First-principles data

DFT (LDA) gives Ac2ZnPb (Fm-3m) a calculated E_gap of 0.00 eV.
revPBE predicts that K4ZnP2 (R-3m) has a calculated E_gap of 1.09 eV.
DFT-r2SCAN predicts that Ta5TiC6 (C2/m) has a calculated E_gap of 0.00 eV.
HSE06@PBE predicts that InGa3Te2Se2 (P3m1) (+1% biaxial strain in the (0001) plane) has a calculated E_gap of 0.53 eV.